DFT results

* rhombohedral AuSb3 (#166): r2SCAN+rVV10 bulk modulus 80 GPa
* triclinic Li4P2O7 (#2): r2SCAN magnetic moment 0.0 μB per atom
* hexagonal Pd2Ge (#189): r2SCAN magnetic moment 0.0 μB per atom
* monoclinic Cu2CdSnSeS3 (#8): r2SCAN theoretical least direct gap 0.22 eV
* monoclinic Dy2Ir2Sn (#15), (0 1 0) surface: r2SCAN surface energy 1.3 J/m²
* inverse spinel Zn2SnO4 (#74), (0 0 1) surface: r2SCAN surface energy 1.4 J/m²
* orthorhombic MnAl3 (#63): r2SCAN density 3.71 g/cm³, energy above competing phases 97 meV/atom, cohesive energy 3.63 eV/atom, states at Fermi level 0.38 per eV per atom; vs expt.: MnAl3 (phase not stated): density 3.896 g/cm³ (X-ray)
* Ba5OS4 (R-3m): r2SCAN magnetic moment 0.0 μB per atom